Calculated properties

With transition-state theory on r2SCAN+rVV10, we obtain for the reaction [C5H7O2]* + Ru(dmbd)(CO)3 → [C5H7O2]Ru(dmbd)(CO)2* + CO (Ru(dmbd)(CO)3 = tricarbonyl(2,3-dimethylbutadiene)ruthenium) at a full inhibitor layer of acetylacetone (enol) (bound by Hacac → C5H7O2* + ½ H2; 2.7 per nm²) on clean Cu(111) (1.48 nm² supercell, gas pressure 10 Pa) (remark: not checked against measurements; with estimated vibrations) a log10 of the net rate per site in s⁻¹, ignoring competing reactions (150 °C) of -22.4, a log10 of the net rate per site in s⁻¹, ignoring competing reactions (250 °C) of -18.8 and a log10 of the net rate per site in s⁻¹, ignoring competing reactions (350 °C) of -16.4.